Calculated properties

hydroxylated α-cristobalite SiO2(101) (single silanols, 4.9 OH/nm²), reaction O-AlMe(OiPr)* + N2O → O-Al(OMe)(OiPr)* + N2 (oxidant's insertion; following O-H* + AlMe2(OiPr) → O-AlMe(OiPr)* + CH4; the grafted Al is bonded to one O and one OH of the surface), 1.63 nm² supercell by RPBE//r2SCAN+rVV10 (remark: not checked against measurements) → barrier height ΔE‡ referenced to the adsorbed reactant state 1.87 eV, ΔE‡ relative to separated reactants 1.97 eV, reverse barrier from the adsorbed products 4.66 eV, overall barrier for reaction and desorption, taken as the largest uphill energy difference from any earlier to any later state 1.97 eV
aqueous-phase Si-C oxidation of Si(OH)2F-CH2SiH3 (cluster model of either SiC or SiCO) by H2O2, stepwise oxidation mechanism, 3 additional explicit waters, etchant concentration 1 mol/L by ωB97M-V/SMD//B3LYP-D4 (remark: this method missed its lab check; probably too high, as this functional overestimates saddles with a long O-O bond) → effective activation Gibbs energy at 25 °C (maximum rise above the lowest preceding minimum, reactants included) 143.9 kJ/mol, log₁₀(k_TST/s⁻¹) per bond (25 °C, [etchant] = 1 M) -12.4, log10 of the dilute-limit bimolecular TST rate constant per bond in M⁻¹ s⁻¹ at 25 °C -12.4
clean (111) surface of rhodium, band of the up-and-down vibration of H bonded to three Rh (one mode per cell) at the reacting site after the step N2H4 → NHNH2* + H* (N2H4 dissociates at a bond to H), cell area 1.0 nm² by DFT-PBEsol (remark: such values missed their lab check in r2SCAN+rVV10; the product may have lower forms) → wave number (harmonic) 1118 1/cm
TiB2 (P6/mmm), Ge on the B site (Ge(B)), chemical potentials bounded by the elemental phases or spontaneous vacancy formation, competing compounds not considered by RPBE on r2SCAN geometries (remark: not checked against measurements; may not be converged with the cell's size) → Ge impurity formation energy in the Ti-rich limit, referenced to bulk Ge 2.88 eV, Ge impurity formation energy in the B-rich limit, referenced to bulk Ge 4.43 eV
the reaction AlH(N(CH3)2)* → Al(N(CH3)2)* + H* on Al-terminated D023-ZrAl3(110) by harmonic transition-state theory on rev-vdW-DF2 (remark: this method missed its lab check on barriers) → log10 kf(200 °C) in s⁻¹ 6.5, log10 kf(300 °C) in s⁻¹ 7.7, log10 kf(400 °C) in s⁻¹ 8.5, base-10 logarithm of the per-site reverse rate constant in s⁻¹ at 300 °C and unit coverages 10.7
Ir(111)-(2×2) with 0.25 ML of O in fcc sites, C atom (bonded to 3 F, and to O of the surface) of intact adsorbed CF3, adsorbed at an areal density of 0.98/nm² by r2SCAN on r2SCAN+rVV10 geometries (remark: a bond of the surface opens) → Bader atomic charge q(C) in the electronic ground state 2.45 e, atoms-in-molecules (AIM) charge on C with the core vacancy present and its charge counted 1.26 e, core-hole-induced increase in the adsorbate's Bader electron count (overestimates CT) 1.13
the reaction Ru(dmpd)2(g) + 8 O3(g) → Ru(s) + 10 CO2(g) + 4 CO(g) + 11 H2(g), dmpd: 2,4-dimethylpentadienyl by r2SCAN+rVV10//rev-vdW-DF2 (remark: this method missed its lab check, putting depositions too far uphill) → reaction energy from total electronic energies -54.15 eV, Gibbs free energy change at 200 °C for gaseous reactants and products each at 1 bar -66.18 eV, Gibbs free energy change at 300 °C for gaseous reactants and products each at 1 bar -68.30 eV, Gibbs free energy change at 400 °C for gaseous reactants and products each at 1 bar -70.42 eV
substitutional Ni–S vacancy complex, with Ni at the Mo site, in freestanding monolayer 2H-MoS2 by r2SCAN+rVV10 (remark: such values missed their lab check) → (−1/−2) thermodynamic transition level above the valence band edge 2.49 eV, (−1/−2) thermodynamic transition level below the conduction band edge -0.72 eV, vacuum-aligned ε(-1/-2) -3.67 eV
TaN (P-6m2), Fe migration by the interstitial mechanism by DFT-r2SCAN → QB(Fe, TS) from Bader charge analysis -0.41 e, μ(Fe) at the transition state 1.50 μB, saddle-point relaxation volume 19.7 Å3, shortest Fe–N separation in the transition-state geometry 1.86 Å, shortest Fe–Ta separation in the transition-state geometry 2.25 Å
bare TiN (100) substrate, Hf atom (bonded to 4 N, and to N of the surface) of intact adsorbed Hf(NEtMe)4, adsorbed at an areal density of 0.56/nm² by PBEsol ΔSCF on r2SCAN+rVV10 geometries (remark: not checked against measurements; less sure for a transition metal in a compound) → core-level Hf 4f7/2 binding-energy shift (relative to Hf bonded to 4 N in gaseous Hf(NEtMe)4, after adding the adsorbate-free surface's work function) -1.13 eV
otherwise H-covered Ge(001)-2×1, reaction AsCl3(g) → AsCl2* + Cl* (dissociative adsorption) at the two atoms of one dimer (bare Ge and bare Ge), 2.56 nm² cell by HSE06-D3(BJ)//r2SCAN+rVV10 with a ωB97M-V cluster correction (remark: r2SCAN+rVV10 missed its lab check on barriers; a barrierless path may exist) → forward reaction barrier from the adsorbed state 0.15 eV, apparent activation energy (TS relative to the separated reactants) -0.45 eV, reverse activation energy 2.23 eV, overall kinetic barrier (largest cumulative energy climb between any state and a later one) 0.15 eV
hydroxylated (001)-oriented monoclinic HfO2 surface with 7.6 × 10¹⁴ bridging OH/cm², band of the O-H stretch of weakly hydrogen-bonded OH bonded to two Hf (one mode per cell) at the reacting site before the step O-H* + O-HfCl3* → (O)2HfCl2* + HCl (earlier: HfCl4 binds at O-H and loses Cl as HCl; one surface proton had also moved), cell area 1.1 nm² by rev-vdW-DF2 → average interatomic distance in the bonds that stretch 0.976 Å
Si2N2O (Cmc21), defect pair of F on the O site and F on the O site (F(O)–F(O)), charge -1, spin 1/2, about Cs symmetry, nucleus: F with 2 Si at 1.89 to 1.92 Å, part of the defect, 1.89 Å from the atom with the most spin by PBEsol on HSE06 geometries (remark: this charge is never the stable one) → atomic spin population (Voronoi partitioning) 0.089 electrons
wurtzite AlN (P63mc), defect pair of interstitial H and Mg on the Al site (H(i)–Mg(Al)), total magnetic moment 1 μB for q = -1 and 0 μB for q = -2 by DFT-r2SCAN (remark: one charge is never the lowest (negative U); the pair isn't bound at some charges; from an extrapolated curve; such barriers missed their lab check, and real ones can be far lower) → classical thermal barrier for hole capture from the 1D configuration-coordinate model, starting charge state -2 0.69 eV
isolated Au atom adsorbed at the B-type ledge of Pd(111) (triangular microfacet geometry) by transition-state theory on RPBE with PBEsol's prefactor (remark: the same calculation in r2SCAN+rVV10 missed its lab check on barriers; the slab's magnetism may be an artefact) → jump rate per path over the step edge to the lower terrace at 25 °C 850000 s⁻¹, jump rate per path over the step edge to the lower terrace at 100 °C 1.5e+07 s⁻¹, jump rate per path over the step edge to the lower terrace at 250 °C 4.1e+08 s⁻¹, jump rate per path over the step edge to the lower terrace at 400 °C 2.5e+09 s⁻¹
HCOOH* → HCOO* + H* on Mo(110) precovered with 3.6 PF3/nm², surface cell area 1.12 nm² by harmonic transition-state theory on RPBE//rev-vdW-DF2 → log10 kf(200 °C) in s⁻¹ 8.8, log10 kf(300 °C) in s⁻¹ 9.6, log10 kf(400 °C) in s⁻¹ 10.2, base-10 logarithm of the per-site reverse rate constant in s⁻¹ at 300 °C and unit coverages -1.4
tetragonal perovskite BaTiO3, Er on the Ba site (Er(Ba)) by DD-RSH-CAM (remark: the perfect host is probably unstable at 0 K; this method missed its lab check on levels) → emission FWHM at 300 K for hole capture in charge state 0 0.74 eV
a-InZnO (In:Zn = 2:1), O atom (bonded to 4 In; 2.88 Å from the defect) at an O vacancy holding one H (charge -1; as H on metal; the missing O was bonded to 2 In and 2 Zn; nearest metals Zn at 1.8 Å, In at 1.8 Å, Zn at 2.3 Å, In at 2.3 Å and Zn at 3.3 Å) by DFT-r2SCAN (remark: not checked against measurements; a learned potential made the glass; the structure isn't a minimum in HSE06; it may ionize in a larger cell; metals trap two of the electrons, and in HSE06 such forms are almost never as stable as charge +1; without the cell's charged background, about 0.2 eV higher per unit of positive charge; with the core hole its sign may differ) → initial-state contribution to the O 1s binding energy shift from the average over O atoms in the defect-free film 0.17 eV, initial-state contribution to the O 1s binding energy shift, referenced to the same atom with no defect present 0.07 eV
cubic La2O3, interstitial Ru (Ru(i)) by DFT-r2SCAN (remark: the spin is unsure; a lower state may be missing) → unpaired electron number in the q = +5 state 3, unpaired electron number in the q = +4 state 2, unpaired electron number in the q = +3 state 1, unpaired electron number in the q = +2 state 0.0, unpaired electron number in the q = +1 state 1, unpaired electron number in the q = 0 state 0.0
Si(100)-(2×1), with one H on each dimer atom, reaction Si-H* + La(iPrCp)3 → Si-La(iPrCp)2* + iPrCpH (ligand exchange on a hydrogen-ended surface), 1.18 nm² cell by r2SCAN+rVV10 (remark: its k-points omit Γ, so the gap may be too wide) → vacuum-referenced highest occupied level of the unreacted slab -5.26 eV, slab LUMO energy relative to vacuum before the reaction step -3.56 eV, slab HOMO energy vs. vacuum after reaction (any gas-phase product removed) -4.47 eV, lowest unoccupied energy level of the product slab with respect to vacuum, without any gaseous by-product -2.88 eV
O vacancy near the SiO2/Si(001) interface (model 3), 5.7 Å into the amorphous SiO2 from interface 1, total charge +1, reaction: Si-H-Si → Si-Si + H on a nearby anion by HISS + transition-state theory with a kT/h prefactor (remark: one path at one site in one model; not checked against measurements) → log10 of the zero-point-energy-corrected forward reaction frequency in Hz (s⁻¹) at 125 °C -21.4, log10 of the zero-point-energy-corrected forward reaction frequency in Hz (s⁻¹) at 400 °C -7.1, log10 kr (s⁻¹, ZPE-corrected, T = 125 °C) -9.1, log10 kr (s⁻¹, ZPE-corrected, T = 400 °C) 0.1
cyclo[CH2CH2CH2CH2CH] on Si/Ti-terminated (131)-oriented TiSi2 (C54 structure type, axes chosen so that a < b < c) by RPBE//rev-vdW-DF2 (remark: the same calculation in rev-vdW-DF2 missed its lab check) → energy of formation from CH4(g) and H2(g) 4.85 eV
Si vacancy near the interface of coherently strained Ge on Si(001), depth 4.8 Å in Si (interface 1), site coordinated by 4 Si by HISS (remark: one site in one model; one charge is only metastable; the same calculation in HSE06 missed its lab check) → Et − Ev (0/-1), Ge -0.12 eV
reaction HfH(cyclo[CCHCHCHCH])CpCl* → Hf(cyclo[CCHCHCHCH])CpCl* + H* on Hf/N-terminated HfN(100) by rev-vdW-DF2 (remark: this method puts whole depositions too far uphill) → reaction energy for separately adsorbed reactants and products 0.47 eV
gas-phase dissociation V(SiMe3)Cl3 → VCl3 + SiMe3 by PBE0-D3(BJ)//ωB97X-D3(BJ) (remark: not checked against measurements) → bond strength (BDE, 0 K) 1.64 eV
V_O defect in the interface region of a-HfO2 on a-Al2O3, at a depth of 0.9 Å in amorphous HfO2 from interface 1, with 1 Al and 2 Hf nearest neighbors by TASK (remark: one site in one model; shallow levels aren't counted; the defect moves or rebonds away from this site; a lower structure may be missing) → equilibrium trap charge state with EF at Ev of a-HfO2 2 e, q at EF = E_CBM of amorphous HfO2 0.00 e
a-InGaO (In:Ga = 1:1), random atom, no defects by LAK ΔSCF on r2SCAN geometries (remark: not checked against measurements; a learned potential made the glass) → site-averaged O 1s CLS (64 sites, site BE minus mean O BE in the defect-free film) 0.04 eV, ΔBE(O 1s) relative to the O mean in the defect-free film (min of 64 sites) -1.26 eV, XPS binding-energy shift of O 1s from the oxygen average in the defect-free film (highest value among 64 sites) 1.07 eV, 1σ of the O 1s CLS (N = 64 sites) 0.45 eV, ΔEB(O 1s) averaged over the 15 sites with a first coordination shell of 2 In and 1 Ga, measured from the mean O value in the film without defects -0.18 eV, ΔEB(O 1s) averaged over the 12 sites with a first coordination shell of 2 In and 2 Ga, measured from the mean O value in the film without defects 0.34 eV
gaseous Si(OH)(OEt)2, name: diethoxo(hydroxo)silicon by binary-encounter-Bethe (BEB) theory on G0W0 levels//ωB97X-D3(BJ) (remark: not checked against measurements) → ionization rate constant Kiz for Maxwellian electrons at Te = 2 eV 4.4e-16 m³/s, ionization rate constant Kiz for Maxwellian electrons at Te = 3 eV 3.5e-15 m³/s, ionization rate constant Kiz for Maxwellian electrons at Te = 5 eV 2.3e-14 m³/s, ionization rate constant Kiz for Maxwellian electrons at Te = 10 eV 1.3e-13 m³/s
initial complex of TiHF3 with BH3 on the gas-phase ligand-exchange pathway to TiH2F2 + BH2F, calculated as a singlet by ωB97X-D3(BJ) → Mayer bond order for the additional inter-reactant H-B bond 0.71, Hirshfeld group charge Q of the atoms originating from the first reactant 0.10 e
NiCl2* → NiCl* + Cl* on I-precovered Ni/Si-terminated NiSi(111) (5.2 I/nm²), surface cell area 1.16 nm² by rev-vdW-DF2 (remark: the barrier may be too high, as the path starts above the reactants' lowest state; the saddle has no imaginary mode on a rigid slab; the layer rearranges into a higher form than its reference, and a lower one may exist; the saddle is mainly another motion than the bond's breaking) → length of the breaking Ni-Cl bond in the transition state 2.23 Å, net atomic Bader charges summed over the adsorbate in the transition state -1.25 e, zero-point vibrational energy correction to the forward reaction barrier -0.01 eV
4H-SiC (P63mc), S on C's site, 4H polytype, charge +1, spin 1/2, on the hexagonal site of C, about Cs symmetry, nucleus: C with 4 Si at 1.84 to 1.89 Å, 1.84 Å from the atom with the most spin by DFT-HSE06 → A(¹³C) principal value (smallest in magnitude) 35.1 MHz, A(¹³C) principal value (second largest in magnitude) 35.5 MHz, ¹³C hyperfine principal value Azz (largest in magnitude) 37.7 MHz, core polarisation term of the ¹³C isotropic HFCC 1.03 MHz
monoclinic ZrO2 (P21/c), defect pair of Ga on the Zr site and Al on the Zr site (Ga(Zr)–Al(Zr)), charge -2, atom: Al with 6 O at 1.87 to 2.24 Å, part of the defect by PBEsol ΔSCF on r2SCAN geometries (remark: such values missed their lab check, which had only other elements) → Al 2p XPS chemical shift vs. Al on the Zr site (q = -1) -0.37 eV